HSE06-D3(BJ)//r2SCAN+rVV10 with a ωB97M-V cluster correction run on H/Si(111) at a coverage of one H on every top-layer Si atom, etch step (*Si)GeH2F + HF(g) + H2O(g) → *SiH + GeH2F2(g) + H2O(g) (HF breaking the last Ge-Si back bond, with H2O as the proton's relay), cell area 1.15 nm² (remark: not checked against measurements) finished: co-adsorption energy of both molecules before reaction (negative if bound) = -0.86 eV, reaction energy (from the separated reactants to the separated products) = -0.15 eV, reaction energy (from the separated reactants to the adsorbed products, before desorption) = -0.62 eV, desorption energy of both gaseous products = 0.47 eV
RPBE//r2SCAN+rVV10 run on amorphous SiO2 surface with 4.1 OH nm⁻², etch step (*O)3SiF + HF(g) + H2O(g) → (*O)2SiF2 + *OH + H2O(g) (HF breaking the Si-O back bond, with H2O as the proton's relay), reactant-state bonds at one Si centre: r(Si–F) = 1.59 Å, r(Si–O) = 1.60/1.62/1.63 Å, cell area = 1.45 nm² (remark: not checked against measurements; one patch of a glass that a learned potential made; one site of one small amorphous model; the reference surface relaxed to a lower form; the surface is metastable, as it has a lower form) finished: co-adsorption energy of both molecules before reaction (negative if bound) = -0.75 eV, reaction energy (from the separated reactants to the separated products) = -0.64 eV, reaction energy (from the separated reactants to the separated products, at the best site found) = -1.30 eV, reaction energy (from the separated reactants to the adsorbed products, before desorption) = -0.87 eV
HSE06-D3(BJ)//r2SCAN+rVV10 run on amorphous Si3N4 with 4.3 F and 4.3 NH per nm², etch step (*N)SiF3 + HF(g) + HF(g) → *NH + HF(g) + SiF4(g) (HF breaking the last Si-N back bond, with a second HF as the proton's relay; once the site has reacted with 2 HF), at the Si that starts bonded to F at 1.57, F at 1.57, F at 1.58 and N at 1.68 Å, whose 1.68 Å bond breaks, 1.16 nm² cell (remark: not checked against measurements; a lower adsorbed state, with the proton already passed, may exist; one patch of a glass that a learned potential made; one site of one small amorphous model; the reference surface relaxed to a lower form; the surface is metastable, as it has a lower form) finished: co-adsorption energy of both molecules before reaction (negative if bound) = -0.92 eV